DFT results

The reaction N-H* + Hf(MeCp)2Me(OMe) → N-Hf(MeCp)2(OMe)* + CH4 (Hf(MeCp)2Me(OMe) = methoxo(methyl)bis(methylcyclopentadienyl)hafnium) on AlN(0001), with NH2 on three in four of the top Al atoms and NH3 on the rest (1.00 nm² cell, gas at 10 Pa) was studied in transition-state theory on r2SCAN+rVV10 (remark: this method missed its lab check on sticking probabilities; an approximate top, which may be no true saddle; the polar slab has an unscreened field; the saddle may be that of another motion), where its activation energy of the reaction from the adsorbed state, from the local Arrhenius slope at 250 °C equals 2.06 eV, its lg(A/s⁻¹) for the forward reaction of the adsorbed reactant, T = 250 °C equals 11.4, its log10 of the first-order rate constant for reaction of the adsorbed species, in s⁻¹, at 250 °C equals -8.5, its lg(k_rev/s⁻¹), T = 250 °C equals -2.3 and its log10 of the reactive sticking coefficient at 250 °C equals -19.7.
the gas-phase dissociative electron attachment e⁻ + SiFClI → SiClI⁻ + F was studied in r2SCAN-D4//ωB97X-D3(BJ) (remark: not checked against measurements), where its thermodynamic threshold energy at 0 K equals 3.25 eV.